{"formula": "Cu2SnS3", "sg": "Cc", "case": "+1% uniaxial strain along [001]", "xc": "r²SCAN", "strain energy per atom [meV per atom]": 0.497, "uniaxial stress (tension positive) [GPa]": 0.805}
{"formula": "TaIrAuNi", "sg": "I-4m2", "xc": "BEEF-vdW", "remark": "without LO-TO splitting", "highest optical phonon frequency at Γ [cm-1]": 188}
{"formula": "BaLaCuS2Te", "sg": "Cmcm", "xc": "GGA-PBEsol", "ΔHf [eV/atom]": -1.59}
{"formula": "Lu2O3", "sg": "C2/m", "expt.": "Lu2O3 (C, Ia-3): refractive index 1.927 (at 589 nm)", "xc": "HSE06+BSE", "n_BSE(589 nm)": 2.109}
{"formula": "K6B2AsP3", "sg": "P1", "xc": "r²SCAN", "unit-cell edge length a [Å]": 6.472, "cell length b [Å]": 6.490, "c-axis length [Å]": 9.063, "volumetric mass density [g/cc]": 1.989, "⟨dNN⟩ [Å]": 2.462}
{"formula": "Pb4ZnS4Se", "sg": "R3m", "xc": "GGA-PBEsol", "V/N [Å³/atom]": 30.7}
{"formula": "MgCd3S2Se2", "sg": "R3m", "case": "under 1.5 GPa", "xc": "HISS", "computed bandgap energy [eV]": 2.26}
{"formula": "FrRb2Ag3As2", "sg": "R-3m", "xc": "MS2", "remark": "doubtful", "hole effective mass (harmonic mean over directions) [m_0]": 0.616}
{"formula": "LiCaRuGa3", "sg": "R3m", "case": "(0001) plane strained biaxially by -1.5%", "xc": "HSE", "density of states N(E) averaged over approximately EF ± 0.2 eV [states/eV per atom]": 0.439, "strain energy per atom [meV per atom]": 3.600, "average in-plane stress (tensile positive) [GPa]": -2.312}
{"formula": "Sc2AlGa", "sg": "P4/mmm", "xc": "GGA-PBEsol", "remark": "without LO-TO splitting", "highest optical phonon frequency at Γ [cm-1]": 334}
{"formula": "AuGaSe2", "sg": "P4_2/m", "case": "+2% biaxial strain parallel to (110), zero out-of-plane strain", "xc": "SCAN0", "computed bandgap energy [eV]": 4.21}
{"formula": "TiNb6In", "sg": "Pm-3", "xc": "SOGGA11", "remark": "without LO-TO splitting", "highest optical phonon frequency at Γ [cm-1]": 209}
{"formula": "Ga3AlAs2Sb2", "sg": "Pmm2", "case": "(100) plane strained biaxially by +1.6%", "xc": "HSE", "remark": "without LO-TO splitting", "highest optical phonon frequency at Γ [cm-1]": 352}
{"formula": "Ac2NTeI", "sg": "C2/m", "xc": "r²SCAN+D3(BJ)", "computed bandgap energy [eV]": 1.14}
{"formula": "Mg2Ag6B", "sg": "Fm-3m", "case": "in the unit cell of Mg2Pt6B", "xc": "r²SCAN", "density of states N(E) averaged over approximately EF ± 0.2 eV [states/eV per atom]": 0.227}
{"formula": "Mn2Sn", "sg": "I4/mmm", "xc": "PBEsol+DMFT", "largest screened d-shell local moment in the paramagnetic phase [Bohr magnetons]": 2.358, "highest instantaneous on-site magnetic moment of the d electrons [Bohr magnetons]": 2.884}
{"formula": "CdZn7Se2Te6", "sg": "Pmm2", "case": "(010) plane strained biaxially by +1.6%", "xc": "GGA-PBEsol", "remark": "doubtful", "ε∞ (isotropic average)": 8.952, "n_avg (long-wavelength limit, mean over directions)": 2.992}
{"formula": "BeCdHg2Te4", "sg": "P-42m", "xc": "GGA-PBEsol", "bulk modulus K [GPa]": 46}
{"formula": "CaMg2WO6", "sg": "R3", "xc": "GGA-PBEsol", "computed bandgap energy [eV]": 3.40}
{"formula": "NiIn4", "sg": "Pm-3m", "xc": "rev-vdW-DF2", "ΔHf [eV/atom]": 0.00}
{"formula": "Ti3MoSi2", "sg": "Fmm2", "case": "uniaxial strain ε = +1% along [010]", "xc": "MS-B86bl", "V/N [Å³/atom]": 15.2}
{"formula": "CaLa2Zn3", "sg": "P4/mmm", "xc": "GGA-PBEsol", "C33 [GPa]": 70.13, "C44 [GPa]": 32.71, "Voigt-Reuss-Hill Poisson ratio ν_VRH": 0.258, "longitudinal wave velocity of the polycrystalline aggregate [km/s]": 3.726, "polycrystalline transverse sound velocity [km/s]": 2.129, "Debye temperature (elastic) [K]": 241.7}
{"formula": "TiNiGe", "sg": "P-6m2", "case": "on the lattice of TiIrGe", "xc": "r²SCAN", "⟨dNN⟩ [Å]": 2.585, "average of the 3 shortest interatomic distances from the Ni site [Å]": 2.456}
{"formula": "Fr2MoOCl5", "sg": "I4mm", "xc": "r²SCAN", "ΔHf [eV/atom]": -1.86}
{"formula": "Rb6Au2IBr3", "sg": "C2", "xc": "r²SCAN+D4", "ε∞ (isotropic average)": 2.807, "n_avg (long-wavelength limit, mean over directions)": 1.675}
{"formula": "rhombohedral BaTiO3", "case": "(10-10) plane strained biaxially by +1%", "expt.": "unstrained BaTiO3 (tetragonal, P4mm): smallest direct gap 3.13 eV (single crystal, 298 K, from k^2 extrapolation, optical absorption edge)", "xc": "HSE", "computed direct band gap [eV]": 4.204}
{"formula": "Cd2HgS2Te", "sg": "Imm2", "xc": "HSE", "remark": "without LO-TO splitting", "highest optical phonon frequency at Γ [cm-1]": 272}
{"formula": "F", "sg": "P6_3/m", "case": "under 1 GPa", "xc": "CHGNet 0.3.0+D3(BJ) (machine-learned potential)", "remark": "doubtful: it relaxed to a cell whose proportions differ from the given one's by over 8%", "V/N [Å³/atom]": 12.1}
{"formula": "Cs2AgTaSe4", "sg": "Fddd", "xc": "PET-MAD-S 1.6 (machine-learned potential)", "bulk modulus K [GPa]": 16}
{"formula": "Hg5SSe4", "sg": "I-4m2", "xc": "SOGGA", "V/N [Å³/atom]": 27.9}
{"formula": "Pb5Si3", "sg": "Cm", "xc": "WC", "ΔHf [eV/atom]": 0.44}
{"formula": "BGa3Al4N8", "sg": "P3m1", "xc": "PET-MAD-S 1.6 (machine-learned potential)", "V/N [Å³/atom]": 10.3}